formula, space group, functional, result
rubidium mercury manganese bromide (RbHgMnBr5), No. 15, r2SCAN+U+rVV10, net magnetization 0.00 μB/atom
strontium palladium silicide (SrPd4Si2), No. 136, r2SCAN, theoretical E_gap 0.00 eV
intermetallic Au6Ga2Al, No. 12, r2SCAN, per-atom electron population of the occupied Al(3p) states 2.4; DOS-weighted average of E − EF over occupied Al 3p states -4.55 eV
intermetallic ZrAg9, No. 12, r2SCAN, G-modulus 33.2 GPa; Young modulus 90.3 GPa; Poisson ratio (ν) 0.36; D_calc 9.96 g/cm^3; bulk modulus 108 GPa; elastic anisotropy index Aᵁ 1.4